When Rh<sub>4</sub>Ni<sub>2</sub>In<sub>2</sub>BC (I4/mmm, No. 139) is calculated with PET-OMat-S (machine-learned potential), the polycrystalline transverse sound velocity is 2.607 km s⁻¹ and the elastic-constant Debye temperature T<sub>D</sub> is 367.7 K. We ran DFT-PBEsol on TiC<sub>2</sub>O<sub>6</sub> (P2<sub>1</sub>/c, No. 14) and found that its isotropic shear modulus μ (Hill approximation) is 18.34 GPa, its Young's modulus (Voigt–Reuss–Hill average) is 45.72 GPa and its Voigt-Reuss-Hill Poisson ratio ν<sub>VRH</sub> is 0.247. We ran r2SCAN+SOC on Ag<sub>9</sub>AuSn<sub>4</sub> (P1, No. 1) (middle pair) (remark: doubtful: it includes the strain energy of another functional's geometry) and found that its binding energy E<sub>b</sub> of the defect pair (negative for attraction) is -0.008 eV. We ran PBE0 on SnPb<sub>3</sub>Se<sub>2</sub>Te<sub>2</sub> (Fmm2, No. 42) and found that its theoretical bandgap is 1.06 eV. We ran DFT (LDA) on a N dopant on an O site (N<sub>O</sub>) (next to 2 Sc and 2 Y) in YSc<sub>2</sub>O<sub>4</sub> (Cmcm, No. 63) (on 1 of 24 sublattice sites) and found that its electronic density of states near the Fermi level (within about 0.4 eV) is 0.181 states/eV per atom. When the Nb<sub>5</sub>V (1 0 0) surface (C2/m, No. 12) (14.5-Å-thick slab) is calculated with DFT-HSE06, the electronic density of states near the Fermi level (within about 0.2 eV) is 0.921 states/eV per atom. We ran DFT-r2SCAN on CuPN<sub>2</sub> (Fdd2, No. 43) and found that its atomic volume is 9.5 Å³/atom. When a neutral missing Mg atom (v<sub>Mg</sub>) in ordered Mg<sub>2</sub>Si<sub>0.25</sub>Ge<sub>0.75</sub> (Pm-3m, No. 221) (periodic cell with 24 atoms) is calculated with DFT-r2SCAN, the average nearest-neighbor outward relaxation at the defect site is 0.044 Å and the largest displacement of a host atom is 0.137 Å.